{"formula": "Pr2Cd3Sb4", "sg": "I4/mmm, no. 139", "xc": "r2SCAN+rVV10", "energy of formation [eV per atom]": -0.52}
{"formula": "CaSc2O4", "sg": "Pnma, no. 62", "xc": "DFT-HSE06", "energy of formation [eV per atom]": -3.53}
{"formula": "Y2RhSb", "sg": "Pnma, no. 62", "xc": "DFT-r2SCAN", "bulk modulus [GPa]": 71}
{"formula": "Sc4AlN5", "sg": "P63/mmc", "xc": "DFT-r2SCAN", "volume [Å³ per atom]": 10.8}
{"formula": "La2V2Ge3", "sg": "C2/m", "xc": "DFT-r2SCAN", "energy of formation [eV per atom]": -0.67}
{"formula": "InNbWN4", "sg": "P3, no. 143", "xc": "DFT-r2SCAN", "remark": "the magnetic order is undecided", "largest atomic moment [μB]": 0.10, "magnetisation [T]": 0.00, "size of the spin polarisation at Fermi level [%]": 1, "lead of parallel spins over the best other order [meV per magnetic atom]": 1}
{"formula": "Zn2AuSbO6", "sg": "I2_12_12_1, no. 24", "xc": "r2SCAN+rVV10", "net moment [μB per atom]": 0.00}
{"formula": "Ac2Fe2GeSi3", "sg": "Amm2, no. 38", "xc": "DFT-r2SCAN", "largest atomic moment [μB]": 2.35, "magnetisation [T]": 0.00, "size of the spin polarisation at Fermi level [%]": 0.00, "lead of parallel spins over the best other order [meV per magnetic atom]": -26.3}
{"formula": "CsMoO3F", "sg": "I-42m, no. 121", "xc": "r2SCAN+rVV10", "energy of formation [eV per atom]": -2.49}
{"formula": "Sr2Sc2O5", "sg": "P2_1/c, no. 14", "xc": "r2SCAN+rVV10", "energy of formation [eV per atom]": -3.54}
{"formula": "La2W2O7", "sg": "I4_1/a, no. 88", "xc": "r2SCAN+U", "largest atomic moment [μB]": 0.99, "magnetisation [T]": 0.31, "lead of parallel spins over the best other order [meV per magnetic atom]": 14}
{"formula": "Nb3Mn2Ge", "sg": "I4_1/amd, no. 141", "xc": "DFT-r2SCAN", "net moment [μB per atom]": 0.00}
{"formula": "MoAlB MAB phase(010)", "xc": "DFT-r2SCAN", "work function [eV]": 3.19}
{"formula": "Cu4FeTiO6", "sg": "P1", "xc": "r2SCAN+U", "shear modulus [GPa]": 43, "Young's modulus [GPa]": 118}
{"formula": "Mg14Cd4Ni3O21", "sg": "C2/m, no. 12", "xc": "r2SCAN+U", "calculated least direct gap [eV]": 2.31}
{"formula": "Ba2GdRuO5N", "sg": "I4mm, no. 107", "xc": "DFT-r2SCAN", "energy of formation [eV per atom]": -2.27}